First-principles data

Within PBEsol on HSE06 geometries, the model's 5 O atoms bonded to two In and two Zn in the amorphous In3GaZn2O8 in a stack of all-amorphous HfO2-on-In3GaZn2O8 stack (remark: atoms' shifts narrowly missed their lab check; one small model of the interface) is found to have a mean initial-state O 1s BE shift vs. the mean line inside the a-In3GaZn2O8 of 0.07 eV, a min ΔE_B(O 1s, initial state) relative to the amorphous In3GaZn2O8 interior mean of -0.35 eV and a maximum initial-state O 1s XPS chemical shift, measured from the mean peak position inside the amorphous In3GaZn2O8 of 0.53 eV.
The 11 non-hydroxyl O atoms (those within 4 Å of the defect) at interstitial H (charge -1; as a hydroxyl; nearest metals Zn at 2.5 Å, Zn at 2.5 Å, Zn at 2.6 Å, Zn at 2.6 Å and Zn at 3.1 Å) in amorphous Ga-Zn-O with Ga:Zn = 1:5 was studied in DFT-r2SCAN (remark: not checked against measurements; a learned potential made the glass; metals trap two of the electrons, and in HSE06 such forms are almost never as stable as charge +1; includes a lasting rearrangement of the glass; without the cell's charged background, about 0.2 eV higher per unit of positive charge), where its initial-state contribution to the mean oxygen 1s binding-energy shift from the same atoms in the absence of the defect equals 0.02 eV.
The 12 O atoms (those within 4 Å of the defect) at an O vacancy (charge 0; the missing O was bonded to 3 In and 1 Zn; nearest metals In at 1.5 Å, In at 2.0 Å, Zn at 2.8 Å, In at 2.8 Å and In at 3.3 Å) in low-density amorphous InGaZnO4 (5.24 g/cm³) was studied in DFT-r2SCAN (remark: not checked against measurements; a learned potential made the glass), where its initial-state contribution to the mean oxygen 1s binding-energy shift from the same atoms in the absence of the defect equals -0.06 eV.
The 14 non-hydroxyl O atoms (those within 4 Å of the defect) at interstitial H (charge -1; as a hydroxyl; nearest metals In at 2.6 Å, In at 2.7 Å, In at 2.8 Å, In at 2.9 Å and In at 3.1 Å) in amorphous In-Ga-O with In:Ga = 3:1 was studied in DFT-r2SCAN (remark: not checked against measurements; a learned potential made the glass; it may ionize in a larger cell; metals trap two of the electrons, and in HSE06 such forms are almost never as stable as charge +1; without the cell's charged background, about 0.2 eV higher per unit of positive charge), where its initial-state contribution to the mean oxygen 1s binding-energy shift from the same atoms in the absence of the defect equals -0.05 eV.